WC gives orthorhombic nickel aluminum boride (Ni2AlB2) (Cmmm, no. 65) a near-Fermi-level density of states (DOS, window half-width ≈ 0.2 eV) of 0.238 states/eV per atom.